w-AlN, nearest-neighbor S(N)–Sc(Al) pair, charge 0, spin 1/2, about Cs symmetry, nucleus: Al with 3 N at 1.85 to 1.87 Å and 1 S at 2.19 Å, 3.8 Å from the atom with the most spin
functional: hybrid DFT (HSE06)
remark: the isotropic part lacks core polarization
smallest-magnitude principal value of the ²⁷Al hyperfine tensor: 49.3 MHz
intermediate-magnitude principal component of A(²⁷Al): 49.4 MHz
largest-magnitude principal value of the ²⁷Al hyperfine tensor: 59.6 MHz

α-Al2O3 (R-3c), Mg on Al's site next to Si on Al's site, charge +1, spin 1/2, about C1 symmetry, nucleus: Al with 6 O at 1.85 to 1.95 Å, 1.94 Å from the atom with the most spin
functional: hybrid DFT (HSE06)
remark: the isotropic part lacks core polarization
smallest-magnitude principal value of the ²⁷Al hyperfine tensor: -13.0 MHz
intermediate-magnitude principal component of A(²⁷Al): -15.8 MHz
largest-magnitude principal value of the ²⁷Al hyperfine tensor: -15.9 MHz